Simulation summary

Within ωB97M-V/SMD//B3LYP-D4, the Ge-Ge bond oxidation by aqueous HOCl in wet etching of germanium (modeled as a Ge(GeH3)(OH)2-GeH3 cluster) (3 additional explicit water molecules, 1 M etchant, stepwise oxidation) (remark: this method missed its lab check) is found to have a reactant complex (RC) electronic energy relative to infinitely separated reactants of -44.6 kJ/mol, an electronic energy of the first transition state (Ge–O bond formation with 3 hydrogen transfers) with respect to the isolated reactants of 20.7 kJ/mol, an E_elec rel. to isolated reactants (INT, adduct) of -36.4 kJ/mol, an electronic energy of the second transition state relative to the separated reactants (Ge-O forms, Ge-Ge breaks and O-Cl breaks) of 46.1 kJ/mol and a ΔE_elec of the product complex vs. separated reactants of -367.8 kJ/mol.
Within r²SCAN+rVV10, a Pca2_1 HfO2 (101) slab in vacuum (16 cation layers) (polar axis ∥ c, adsorbate-free, P+ and P− faces refer to the as-cut slab) (remark: not checked against measurements; the film left that phase as it relaxed, and what it became depends on the search; the phase may yet survive in DFT; a lower form may have been missed) is found to have an excess normal force per unit width per face along the 5.01 Å cell edge (positive in tension) of -3.56 N/m, a surface excess stress per side of the slab, at right angles to the 5.01 Å cell axis (negative if compressive) of 3.10 N/m and an absolute excess shear stress per surface along the 5.01 Å lattice vector of 0.15 N/m.